| formula | space group | theory | result |
|---|---|---|---|
| monoclinic VCo2Pt8 | C2/m, #12 | r2SCAN | mean Bader basin volume (V) 8.9 Å³; mean Bader basin volume (Co) 10.1 Å³; mean Bader basin volume (Pt) 16.2 Å³ |
| orthorhombic ordered Hf2.5Zr2.5Ga3 | Amm2, #38 | r2SCAN | mean Bader basin volume (Hf) 17.1 Å³; mean Bader basin volume (Zr) 18.1 Å³; mean Bader basin volume (Ga) 23.9 Å³ |
| orthorhombic V2O3F | Amm2, #38 | r2SCAN+U | mean Bader basin volume (V) 7.4 Å³; mean Bader basin volume (O) 12.1 Å³; mean Bader basin volume (F) 11.6 Å³ |
| Mn3Fe | Amm2 | r2SCAN | mean Bader basin volume (Mn) 13.4 Å³; mean Bader basin volume (Fe) 13.1 Å³ |